Computed values

Q: What does binary-encounter-Bethe (BEB) theory on G0W0 levels//ωB97X-D3(BJ) give for gaseous Ru(CO)4(CNMe) (name: tetracarbonyl(methyl isocyanide)ruthenium) (remark: not checked against measurements)?
A: The total electron-impact ionization cross section at 50 eV is 22.8 Å², the total electron-impact ionization cross section at 70 eV is 24.8 Å², the total electron-impact ionization cross section at 100 eV is 24.9 Å², the total electron-impact ionization cross section at 200 eV is 20.7 Å², the total electron-impact ionization cross section at 500 eV is 12.6 Å² and the total electron-impact ionization cross section at 1000 eV is 7.80 Å².

Task: estimate the binary-encounter-Bethe (BEB) theory on G0W0 levels//ωB97X-D3(BJ) result for gaseous Ru(acac)3 (name: tris(acetylacetonato)ruthenium) (remark: not checked against measurements).
Answer: total electron-impact ionization cross section at 50 eV 52.8 Å², total electron-impact ionization cross section at 70 eV 56.4 Å², total electron-impact ionization cross section at 100 eV 55.5 Å², total electron-impact ionization cross section at 200 eV 45.0 Å², total electron-impact ionization cross section at 500 eV 26.9 Å² and total electron-impact ionization cross section at 1000 eV 16.4 Å²

Task: estimate the binary-encounter-Bethe (BEB) theory on G0W0 levels//ωB97X-D3(BJ) result for gaseous SiH(OMe)2 (name: hydridodimethoxosilicon) (remark: not checked against measurements).
Answer: total electron-impact ionization cross section at 50 eV 12.1 Å², total electron-impact ionization cross section at 70 eV 12.9 Å², total electron-impact ionization cross section at 100 eV 12.7 Å², total electron-impact ionization cross section at 200 eV 10.3 Å², total electron-impact ionization cross section at 500 eV 6.11 Å² and total electron-impact ionization cross section at 1000 eV 3.72 Å²

Q: What does binary-encounter-Bethe (BEB) theory on G0W0 levels//ωB97X-D3(BJ) give for gaseous SiCpH2 (name: (cyclopentadienyl)dihydridosilicon) (remark: not checked against measurements)?
A: The total electron-impact ionization cross section at 50 eV is 16.2 Å², the total electron-impact ionization cross section at 70 eV is 16.7 Å², the total electron-impact ionization cross section at 100 eV is 15.9 Å², the total electron-impact ionization cross section at 200 eV is 12.2 Å², the total electron-impact ionization cross section at 500 eV is 6.97 Å² and the total electron-impact ionization cross section at 1000 eV is 4.18 Å².